Compound	Symmetry	Method	Result
RhPd3Sb2	Ibam	DFT (r2SCAN)	permittivity at 633 nm (ε1) -5.1; permittivity at 633 nm (ε2) 19
orthorhombic Ca3Cu2Al9	Immm, no. 71	DFT (r2SCAN)	wavelength (dip in reflectance) 750 nm; reflectance (dip in reflectance) 57 %
cubic ZrFe4Ni	F-43m, no. 216	DFT (r2SCAN)	interband ε2 (3 eV) 13; interband ε2 (5 eV) 9.8
ZrNb4Mn5	P4/mmm	DFT (r2SCAN)	mean Bader charge (Zr) 0.88 e; mean Bader charge (Nb) 0.63 e; mean Bader charge (Mn) -0.68 e
monoclinic RbMnUTe3	P21/m, no. 11	r2SCAN+rVV10	mean Bader basin volume (Rb) 29.2 Å³; mean Bader basin volume (Mn) 16.0 Å³; mean Bader basin volume (U) 24.0 Å³; mean Bader basin volume (Te) 47.8 Å³
triclinic C12H19N3O2	P-1, no. 2	r2SCAN+rVV10	bulk modulus 12 GPa
rhombohedral Cd3ZnCl8	R-3m, no. 166	r2SCAN+rVV10	mean electron effective mass 0.39 electron masses
orthorhombic AgNiPtO4	Imma, no. 74	r2SCAN+U	sizes of spin moments (with spin-orbit coupling, Ni) 1.42 μB; net spin moment (with spin-orbit coupling) 1.01 μB per formula unit
orthorhombic Sc3Co2Ga9	Immm, no. 71	DFT (r2SCAN)	electrons per atom (filled shells, Sc 3d) 1.9; band centre from the Fermi level (filled shells, Sc 3d) -2.16 eV; electrons per atom (filled shells, Co 3d) 8.0; band centre from the Fermi level (filled shells, Co 3d) -1.86 eV; electrons per atom (filled shells, Ga 4s) 1.0; band centre from the Fermi level (filled shells, Ga 4s) -7.47 eV
orthorhombic FePd4Ag	Pmmm, no. 47	DFT (r2SCAN)	permittivity at 633 nm (ε1) -14; permittivity at 633 nm (ε2) 24
BiAlS3	Ama2	r2SCAN+rVV10 shifted to the HSE06 gap	refractive index at 589 nm (along a) 2.88; refractive index at 589 nm (along b) 2.81; refractive index at 589 nm (along c) 2.86
tetragonal BaAgIn5	P4/mmm, no. 123	DFT (r2SCAN)	colour CIELAB (L*) 89; colour CIELAB (a*) 1; colour CIELAB (b*) 2; colour CIELAB (C*) 2
orthorhombic Sr2NiPtAl4	Amm2, no. 38	DFT (r2SCAN)	plasma frequency 3.90 eV; rms Fermi velocity 5.16 ×10⁵ m/s; resistivity times mean free path 17.9 ×10⁻¹⁶ Ω m²; lowest plasma frequency 3.29 eV; highest plasma frequency 4.51 eV; resistivity times mean free path along best axis 14.1 ×10⁻¹⁶ Ω m²
B2 YSb	-	r2SCAN+rVV10	mean Bader charge (Y) 1.61 e; mean Bader charge (Sb) -1.61 e
orthorhombic MgZr5Co6	Immm, no. 71	DFT (r2SCAN)	states at the Fermi level per eV per atom of its element (Zr 4d) 0.44; states at the Fermi level per eV per atom of its element (Co 3d) 0.16
cubic Ca6TaO8	Fm-3m, no. 225	hybrid DFT (HSE06)	theoretical band gap 0.00 eV
tetragonal AgBiCu2F8	I422, no. 97	r2SCAN+U	largest spin moment within a sphere 0.78 μB; best other order less best altermagnet -1.3 meV per magnetic atom
tetragonal SrNiAuGa2	P4/nmm, no. 129	DFT (r2SCAN)	interband ε2 (0.5 eV) 53; interband ε2 (0.75 eV) 46; interband ε2 (1 eV) 44; interband ε2 (1.25 eV) 25; interband ε2 (1.5 eV) 26; interband ε2 (2 eV) 13
monoclinic C20H8N2S4	P21, no. 4	hybrid DFT (HSE06)	theoretical band gap 2.44 eV
rhombohedral Mn3PdS6	R-3, no. 148	DFT (r2SCAN)	elastic constant (C15) 3.4 GPa
NaTlIn2Br4	P2/m	r2SCAN+rVV10	mean electron effective mass 0.41 electron masses
monoclinic C8H20AuClN4O2	C2/c, no. 15	r2SCAN+SOC	valence spin splitting 0.00 meV; valence spin splitting coefficient α 0.00 eV Å; conduction spin splitting 0.00 meV; conduction spin splitting coefficient α 0.00 eV Å
tetragonal Ba2CaZn3Ge4	P-4m2, no. 115	DFT (r2SCAN)	interband ε2 (0.5 eV) 35; interband ε2 (0.75 eV) 20; interband ε2 (1 eV) 14; interband ε2 (1.25 eV) 12; interband ε2 (1.5 eV) 19; interband ε2 (2 eV) 19
monoclinic FrZnH3	P21/c, no. 14	DFT (r2SCAN)	volume 21.1 Å³ per atom
rhombohedral CaPt12B6	R-3m, no. 166	DFT (r2SCAN)	reflectance (450 nm) 48 %; reflectance (550 nm) 52 %; reflectance (633 nm) 52 %; reflectance (650 nm) 52 %
monoclinic Gd3BiO3	C2/m, no. 12	hybrid DFT (HSE06)	theoretical band gap 0.82 eV
monoclinic NaCuZrTe2S	C2/m, no. 12	DFT (r2SCAN)	states at the Fermi level per eV per atom of its element (Cu 3d) 0.023; states at the Fermi level per eV per atom of its element (Zr 4d) 0.46; states at the Fermi level per eV per atom of its element (Te 5s) 0.002; states at the Fermi level per eV per atom of its element (Te 5p) 0.056; states at the Fermi level per eV per atom of its element (S 3p) 0.037
VGaAl	I4/mmm	DFT (r2SCAN)	mean Bader basin volume (V) 12.2 Å³; mean Bader basin volume (Ga) 22.5 Å³; mean Bader basin volume (Al) 10.9 Å³
CoTcO4Br	P-1	r2SCAN+U+rVV10	hole mass (at 11° from b) 3.1 m_e; hole mass (at 13° from the normal to the bc plane) 16 m_e; hole mass (at 18° from c) 23 m_e
MnPd3Ga	C2/c	DFT (r2SCAN)	nearest neighbours (Pd–Ga) 2.58 Å; nearest neighbours (Mn–Pd) 2.60 Å
Ag6Ga2Al3	R-3m	DFT (r2SCAN)	plasma frequency 7.41 eV; rms Fermi velocity 10.7 ×10⁵ m/s; resistivity times mean free path 10.0 ×10⁻¹⁶ Ω m²; lowest plasma frequency 5.93 eV; highest plasma frequency 8.04 eV; resistivity times mean free path along best axis 8.39 ×10⁻¹⁶ Ω m²
BiScGeO5	C2/c	DFT (r2SCAN)	theoretical band gap 3.00 eV